Calculated properties

Calculations on an O atom (bonded to 3 In and 1 Ga; 3.90 Å from the defect) at interstitial H (charge -1; as a hydroxyl; nearest metals Ga at 2.6 Å, In at 2.7 Å, In at 2.7 Å, Zn at 2.8 Å and Zn at 2.8 Å) in amorphous In-Ga-Zn oxide (In:Ga:Zn = 3:1:2) with HSE06 on r²SCAN geometries (remark: such values missed their lab check; a learned potential made the glass; metals trap two of the electrons, and in HSE06 such forms are almost never as stable as charge +1; includes a lasting rearrangement of the glass; the sign means little, as η is near 1) yield a C_Q(¹⁷O) of 1.01 MHz.